Computed values

Compound	Symmetry	measured	Theory	Bulk modulus [GPa]
orthorhombic YReN3	No. 62	-	r2SCAN	273
FeMo3O6	Pc	-	r2SCAN+U	196
tetragonal Fe3H	No. 115	-	r2SCAN	165
monoclinic TiRuO4	No. 9	-	r2SCAN+U	249
Ti9Mn9Al2	P42/m	-	PBEsol	173
tetragonal MnGe2	No. 140	-	r2SCAN	88
Nb2V5MnSiB4	P4/mcc	-	r2SCAN	242
FrAcPo2	R-3m	-	r2SCAN+rVV10	24
orthorhombic Mg3VO4	No. 35	-	r2SCAN	172
tetragonal BaB6O	No. 123	-	r2SCAN	143
orthorhombic Ca2CuO3	No. 71	-	r2SCAN	125
cubic RbSbO3	No. 201	-	r2SCAN	94
hexagonal LaThCo2Ni8	No. 191	-	PBEsol	165
orthorhombic Li3MnN2	No. 72	-	r2SCAN	85
trigonal Hf3CdB4	No. 156	-	r2SCAN	169
tetragonal Mg2PdPt	No. 123	-	r2SCAN	120
cubic CaCu6O8	No. 225	-	r2SCAN	141
orthorhombic Cu2MgSnS4	No. 31	-	r2SCAN+rVV10	73
TaOsSi	Pnma	-	r2SCAN	281
V3Ni6ZnGa2	P-3m1	-	r2SCAN	196
tetragonal Mn4Al3Si5	No. 99	-	r2SCAN	113
monoclinic ZnBe3Mo4N8	No. 8	-	PBEsol	283
ZnMn3O4	Pmm2	-	r2SCAN+U	126
trigonal SrFeAlGe2	No. 156	-	r2SCAN	60
trigonal ZrNb3Mn6Si2	No. 156	-	r2SCAN	127
orthorhombic Rb2KZrSeClF4	No. 44	-	r2SCAN	22
cubic NbMnFeAl	No. 216	-	r2SCAN	144
trigonal Mg5VO6	No. 164	-	r2SCAN+U	169
orthorhombic NbO2F	No. 63	NbO2F (Pm-3m): bulk modulus 24.8 GPa	r2SCAN	96
orthorhombic MoCrC	No. 33	-	r2SCAN	214
tetragonal ordered Ta0.5Nb0.5Mn2Sn	No. 123	-	r2SCAN	121
cubic SrGa5Sb3	No. 215	-	r2SCAN+rVV10	46